Simulation summary

| compound | space group | case | method | a [angstrom] | c lattice constant [angstrom] | mean dopant–neighbour distance over the 8 closest atoms [angstrom] | relative change in volume per atom [%] |
|---|---|---|---|---|---|---|---|
| CaZnIn5 | P4/mmm, #123 | Au substituting for Zn (Au_Zn), 1 in 4 | r²SCAN | 4.826 | 7.468 | 2.884 | -0.176 |